DFT results

* alpha-GaN, Li atom occupying a Ga lattice site (Li_{Ga}), charge -2, C3v symmetry, local vibrational mode: the 5th highest of 7, mostly of atoms other than the defect's Li, in a phonon gap: r2SCAN fraction of the mode's kinetic energy on one N atom 2.03 Å from the defect Li atom 0.40, fraction of the mode's kinetic energy on an N atom 2.02 Å from the defect's Li (largest fraction among 3 such atoms) 0.10, mode kinetic energy fraction on N at 2.02 Å from the defect Li atom (2nd highest value among 3 such neighbors) 0.09, mode kinetic energy fraction on N at 2.02 Å from the defect Li atom (3rd highest value among 3 such neighbors) 0.09, proportion of the vibrational mode's kinetic energy localised on the lithium of the defect 0.07, normalised kinetic energy distribution (KED) weight of the Ga atom contributing more to the mode out of 2 nearby 0.02